Calculated properties

According to HISS, near-interface C_O in an a-HfO2/a-InGa3Zn2O8 stack (d_int = 0.1 Å (in a-HfO2, from interface #1)) (remark: one site in one model; one charge is only metastable; includes a wider rearrangement of the stack; its depth differs with its charge; the same calculation in HSE06 missed its lab check) has a Fermi level above the amorphous InGa3Zn2O8 VBM at which charge states +6 and +2 have equal formation energy of 4.06 eV, a Fermi level above the amorphous InGa3Zn2O8 VBM at which charge states +4 and +3 have equal formation energy of 4.99 eV, a Fermi level above the amorphous InGa3Zn2O8 VBM at which charge states +2 and +1 have equal formation energy of 4.34 eV and a Fermi level above the amorphous InGa3Zn2O8 VBM at which charge states +2 and -2 have equal formation energy of 4.21 eV.
According to HSE06, near-interface N_O in an a-Al2O3/a-InGa3Zn2O8 stack (site with 1 Ga, 2 In and 1 Zn neighbors in amorphous InGa3Zn2O8, 6.3 Å away from interface 1) (remark: one site in one model; one charge is only metastable; the glass itself may hold the carrier; includes a wider rearrangement of the stack; not converged with the cell's size; an unsure charge correction; its depth differs with its charge; this method missed its lab check) has a Fermi level above the amorphous InGa3Zn2O8 VBM at which charge states +3 and +2 have equal formation energy of 3.08 eV, an E_c − E(+3/+2), amorphous InGa3Zn2O8 of -0.22 eV, a Fermi level above the amorphous Al2O3 VBM at which charge states +3 and +2 have equal formation energy of 2.86 eV and an E_c − E(+3/+2), amorphous Al2O3 of 2.58 eV.